First-principles data

Sr4HfO6 (space group #167), (11-20) face, 2 Sr termination above 2 O by r²SCAN => surface formation energy 0.86 J/m²
SrIn2P2 (space group #194), O on the P site by r2SCAN+rVV10 with HSE06 band edges => transition level (-/3-) above Ev 0.95 eV, transition level (-/3-) below Ec 0.07 eV
CaMgBr4 (space group #12) by r2SCAN+rVV10 => V/N 29.4 A^3/atom
Bi3InSn2Se8 (space group #12), Bi-site vacancy, 2a position with (x, y, z) = (0, 0, 0) by r2SCAN+rVV10 with HSE06 band edges (remark: further charges may be stable) => acceptor level (0/-) above Ev 0.00 eV, acceptor level (0/-) below Ec 0.65 eV, double acceptor level (-/2-) above Ev 0.01 eV, double acceptor level (-/2-) below Ec 0.64 eV, triple acceptor level (2-/3-) above Ev 0.03 eV, triple acceptor level (2-/3-) below Ec 0.62 eV
CaTa2O(P4O13)(P2O7) (space group #12), antisite Ta on the Ca sublattice by r2SCAN with HSE06 band edges (remark: further charges may be stable) => number of unpaired electrons in the +3 charge state 0.00, number of unpaired electrons in the +2 charge state 1
CdAl4O7 (space group #15), (111) face, Cd termination above Al, from the bulk band edges by r²SCAN => E_vac − E_CBM 4.07 eV
Pb5Zr2Ti3O15 (space group #25), O-site vacancy, Wyck. 2h, x/a = 0.5, y/b = 0.1, z/c = 0.89 by HSE06 (remark: further charges may be stable) => transition level (2+/0) above Ev 2.78 eV, transition level (2+/0) below Ec 0.57 eV
ThCr2B6 (space group #71), (121) face, 2 B termination above CrB by r²SCAN => work function φ 4.07 eV
Nb2C (space group #164), (0001) face, Nb termination above C by r²SCAN => outward relaxation of surface Nb atoms relative to the slab center -0.03 Å
CoF2 (space group P42/mnm) by r2SCAN+U => nearest-neighbour Co–F distance 2.02 Å
Sr2MgPt4Sn3 (space group #115), (101) face, a half layer of Sr termination above PtSn and, on the other side, a half layer of Sr termination above MgPt by r²SCAN => average surface energy 0.93 J/m², average isotropic surface stress (positive = tensile) 1.3 N/m
Zn2SiO4 (space group Pbca), (001) surface, ending in 2 O over Zn, from the bulk band edges by HSE06 => valence band maximum below the vacuum level 8.48 eV
Sr2InTaO6 (space group #12), Ta-site vacancy, at the chemical potential limit most favorable to the defect by r2SCAN with HSE06 band edges (remark: further charges may be stable) => ΔHf (EF = E_VBM + Eg/2) 3.47 eV
HfO2 (space group #29), Zr on the Hf site paired with F on the O site by HSE06 => binding energy for Fermi level at the host's own trapped hole's level (energy released on pairing) 0.00 eV, binding energy for EF at midgap (energy released on pairing) 0.00 eV, binding energy for neutral defects (energy released on pairing) 0.33 eV
perovskite TlCrO3, (100) face, 2 O termination above TlO, from the bulk band edges by HSE06 => E_vac − E_CBM 5.24 eV
Cs2CrCl4 (space group #139), (110) face, a half layer of Cl termination above Cs2CrCl2 by r2SCAN+rVV10 => mean tensile surface stress (τ11 + τ22)/2 0.2 N/m